Computed values

Within r2SCAN meta-GGA, Sc2Tc3Si in P6_3/mmc, No. 194 is found to have a net spin moment of 0.00 Bohr magnetons per atom.